Computed values

| compound | symmetry | case | observed | functional | remark | result |
|---|---|---|---|---|---|---|
| RbLi2YCl6 | R-3 | at 6 GPa | - | r2SCAN | - | volume 23.5 Å³/atom |
| ScZrNi4Ga2 | P-6m2 | - | - | PBEsol | - | calculated band gap 0.00 eV |
| chalcopyrite copper indium diselenide | - | - | thermal conductivity 3.7 W/(m K) (298 K) | PBEsol | doubtful | lattice thermal conductivity along the c axis at 300 K 7.552 W/(m K) |
| La2ZnSi | Pmc2_1 | - | - | PBEsol | without LO-TO splitting | highest zone-center phonon 275 cm-1 |
| AgAlSe2 (silver aluminum selenide) | P4_2/m | - | AgAlSe2 (chalcopyrite, I-42d): band gap 2.55 eV | RS-DDH | - | calculated band gap 3.87 eV |
| InTi2AlSb4 | R3m | - | - | PBEsol | - | formation energy 0.00 eV/atom |
| KLiTe | P-6m2 | - | - | BLYP | - | electron effective mass 0.28 m_e |
| SrMg2H6 | P4/mmm | at 16 GPa | - | r2SCAN | - | change in volume -21.30 % |
| Te2O3F2 | P-1 | +1% biaxial strain in the (001) plane | - | rVV10 | - | calculated band gap 3.10 eV |
| CdSbSe3 | R-3 | - | - | r²SCAN+D3(BJ) | without LO-TO splitting | highest zone-center phonon 256 cm-1 |
| ZrAuCuAl | F-43m | - | - | r2SCAN | - | volume 16.6 Å³/atom |
| FrMnBr2Cl | Cmcm | - | - | DD-PBE0 | not the ground state | calculated band gap 5.39 eV |
| AgZn2GaO4 | I-42m | - | - | PBEsol | - | elastic constant C33 138.5 GPa; elastic constant C44 24.82 GPa; Poisson's ratio (Hill average) 0.416; longitudinal speed of sound in a polycrystal 5.171 km/s; transverse speed of sound in a polycrystal 1.957 km/s; elastic Debye temperature 284.6 K |
| AgAl5 | P-1 | - | - | optB86b-vdW | - | volume 16.5 Å³/atom |
| Zr3V3N4 | R32 | - | - | HSE06 | - | formation energy -1.19 eV/atom |
| MgCdHgS3 | Imm2 | - | - | PET-MAD-S 1.6 (machine-learned potential) | - | volume 24.7 Å³/atom |
| CaPdF6 | Fm-3m | - | - | PBEsol | - | shear modulus (Hill average) 22.15 GPa; Young's modulus (Hill average) 59.23 GPa; elastic constant C11 152.7 GPa; elastic constant C12 14.50 GPa; elastic constant C44 7.75 GPa |
| Ta2Nb4C3 | P3m1 | - | - | r²SCAN+SOC | - | density of states within about 0.2 eV of the Fermi level 0.240 states/eV per atom |
| BaCd2AuZn | I4mm | - | - | PBEsol | - | density of states within about 0.2 eV of the Fermi level 0.604 states/eV per atom; Drude plasma energy (mean over directions) 5.203 eV; Drude plasma energy (in the basal plane) 5.288 eV; Drude plasma energy (along c) 5.028 eV; resistivity times mean free path, ρλ (mean over directions) 12.31 10⁻¹⁶ Ω m²; resistivity times mean free path, ρλ (in the basal plane) 11.49 10⁻¹⁶ Ω m² |
| hexagonal cadmium selenide | - | (10-10) biaxial strain, ε = -1% | - | LDA | without LO-TO splitting | highest zone-center phonon 196 cm-1 |
| W2IrRh | Cmmm | - | - | PET-MAD-S 1.6 (machine-learned potential) | - | volume 14.8 Å³/atom |
| Ba3MoO6 | C2/m | - | - | HSE06 | - | calculated smallest direct gap 3.721 eV |
| Ag2RaSiS4 | I-42m | - | - | r²SCAN+D3(BJ) | - | formation energy -1.11 eV/atom |
| ordered ZnSiPSb0.5As0.5 | P1 | - | - | r2SCAN | doubtful | mean electronic relative permittivity 11.27; long-wavelength refractive index (mean over directions) 3.358 |
| cubic perovskite cesium calcium chloride | Pm-3m | - | - | PET-OMAD-S (machine-learned potential) | - | volume 30.6 Å³/atom |
| SrHgF4 | P4/nmm | 2 + 2 superlattice | - | SevenNet-l3i5 (machine-learned potential) | - | shear modulus (Hill average) 10.31 GPa; Young's modulus (Hill average) 29.73 GPa; Poisson's ratio (Hill average) 0.442 |
| Rb2NaCdF6 | Fm-3m | - | - | optPBE-vdW | doubtful: the average over energy may be far from the value at the Fermi level itself, and can even change the other way | density of states within about 0.2 eV of the Fermi level 0.856 states/eV per atom |
| Li2MgGeTe4 | I-4 | (001) biaxial strain, ε = +2% | - | HSE06 | - | calculated band gap 1.86 eV |
| LaPt2As2 | I4/mmm | - | - | r2SCAN | - | resistivity times mean free path, ρλ (along c) 18.34 10⁻¹⁶ Ω m² |
| NbMoPd | P4/nmm | (001) biaxial strain, ε = -1% | - | r2SCAN | without LO-TO splitting | highest zone-center phonon 272 cm-1 |
| La4O | Pm-3m | (110) biaxial strain, ε = -1.6% | - | r2SCAN | without LO-TO splitting | highest zone-center phonon 276 cm-1 |
| LiMgHgSb | F-43m | - | - | r²SCAN+D3(BJ) | - | calculated smallest direct gap 0.476 eV |